Calculated properties

Calculations on Sc12Co2IrInSi2 in Immm, no. 71 with r²SCAN (remark: the magnetic order is undecided) yield a magnetic moment of 0.00 μB/atom.
Calculations on NiAs-type chromium antimonide in P63/mmc, no. 194 with r2SCAN+rVV10 yield a magnetic moment of 0.00 μB/atom.
Calculations on YCuO2 in I41/amd, no. 141 with r2SCAN+U yield a magnetic moment of 0.00 μB/atom.
With HSE06+D3, we obtain for YAlTeS2 in P-3m1, no. 164 a magnetic moment of 0.00 μB/atom.
Calculations on SiS2 in P42/nmc with HSE06+D3 yield a magnetic moment of 0.00 μB/atom.
Calculations on BaIn4O7 in C2/c, no. 15 with r²SCAN yield a magnetic moment of 0.00 μB/atom.
With r2SCAN+U, we obtain for V5O12 in P21/c, no. 14 (remark: the magnetic order is undecided) a magnetic moment of 0.06 μB/atom.
With r2SCAN+rVV10, we obtain for HgSb2O6 in P-31m, no. 162 a magnetic moment of 0.00 μB/atom.
With r2SCANh, we obtain for K4CuCl5 in C2/m, no. 12 a magnetic moment of 0.00 μB/atom.
Calculations on ZnGa2Cl4 in P21/c, no. 14 with r2SCAN+rVV10 yield a magnetic moment of 0.00 μB/atom.
Calculations on ScGeSe3 in Cmc21 with r2SCAN+D4 yield a magnetic moment of 0.00 μB/atom.
Calculations on YBiTe3 in R3m, no. 160 with r2SCAN+rVV10 yield a magnetic moment of 0.00 μB/atom.
With r²SCAN, we obtain for Sr2PbHfSi2O10 in P-1, no. 2 a magnetic moment of 0.00 μB/atom.
With r²SCAN, we obtain for zinc silicon arsenide in Pmc21, no. 26 a magnetic moment of 0.00 μB/atom.
With r²SCAN, we obtain for TiNb3Co4Ge4 in P-43m, no. 215 (remark: the magnetic order is undecided) a magnetic moment of 0.00 μB/atom.
With HSE06+D3, we obtain for CaIn2Se4 in Pnma a magnetic moment of 0.00 μB/atom.
Calculations on LiWO3 in P21/c, no. 14 with r2SCAN+rVV10 yield a magnetic moment of 0.00 μB/atom.
Calculations on KPt3In5Ga in Pmmn, no. 59 with r2SCAN+rVV10 yield a magnetic moment of 0.00 μB/atom.
With r²SCAN, we obtain for silicon diselenide in Ibam, no. 72 a magnetic moment of 0.00 μB/atom.
With PBEsol, we obtain for Mg2Ir3Te6 in P-31m, no. 162 a magnetic moment of 0.00 μB/atom.
Calculations on AlB2-type yttrium diboride with r2SCAN+rVV10 yield a magnetic moment of 0.00 μB/atom.
Calculations on NiAl2HfO6 in R3 with r2SCAN+U yield a magnetic moment of 0.00 μB/atom.
With r2SCAN+rVV10, we obtain for K2SeCl4 in I4/mmm, no. 139 a magnetic moment of 0.00 μB/atom.
Calculations on Ca2Mg4AsP3 in P-3m1, no. 164 with r2SCAN+rVV10 yield a magnetic moment of 0.00 μB/atom.
Calculations on ScGe3 in Cmcm, no. 63 with PBEsol yield a magnetic moment of 0.00 μB/atom.
Calculations on Sr3Sc2O6 in I4/mmm, no. 139 with r²SCAN yield a magnetic moment of 0.00 μB/atom.
Calculations on LiB4N4 in C2/m with r2SCAN+rVV10 yield a magnetic moment of 0.00 μB/atom.
Calculations on Li23Zr12N23 in R3 with r²SCAN yield a magnetic moment of 0.00 μB/atom.
With r²SCAN, we obtain for Sc6Ni14PtSi7 in R3m, no. 160 (remark: the magnetic order is undecided) a magnetic moment of 0.02 μB/atom.
Calculations on Ni2HfGa in P63/mmc, no. 194 with revTPSS yield a magnetic moment of 0.00 μB/atom.
Calculations on Ta9Zn2 in P-1, no. 2 with r²SCAN yield a magnetic moment of 0.00 μB/atom.
Calculations on Ac2BiO2 in I4/mmm with r²SCAN yield a magnetic moment of 0.00 μB/atom.